the (010) PbSn$_{2}$Te$_{3}$ surface (space group Immm, #71) (film thickness 12.7 Å) was studied in HSE06 hybrid DFT, where its calculated lowest direct band-gap energy E$_{dir}$ equals 1.011 eV. Within HSE06 hybrid DFT, Cs$_{2}$CdGeTe$_{4}$ (space group I$\bar{4}$2m, #121) is found to have a calculated lowest direct band-gap energy E$_{dir}$ of 1.993 eV and a harmonic mean of the directional hole effective masses of 0.572 m₀. the (11$\bar{2}$0) CaZnPH surface (space group P6$_{3}$mc, #186) (film thickness 9.9 Å) was studied in HSE06 hybrid DFT, where its calculated lowest direct band-gap energy E$_{dir}$ equals 2.101 eV. Within DFT (PBEsol), BaSrCdPBi (space group Cmc21) (remark: doubtful: the gap is so narrow that the bands may be crossed or inverted) is found to have a calculated lowest direct band-gap energy E$_{dir}$ of 0.053 eV.